* AgSbTe2 (R-3m): LDA (remark: doubtful: it includes the strain energy of another functional's geometry) structural energy difference relative to the Amm2 form -61.70 meV/atom
* HgSnSeTe (P4/mmm): LDA (remark: doubtful: it includes the strain energy of another functional's geometry) structural energy difference relative to the Amm2 form -113.4 meV/atom
* WIr2Co (Ama2): HSE12s (remark: doubtful) structural energy difference relative to the Amm2 form 17.28 meV/atom
* rhombohedral BaTiO3: PBEsol+U (remark: doubtful: it includes the strain energy of another functional's geometry) structural energy difference relative to the Amm2 form 0.62 meV/atom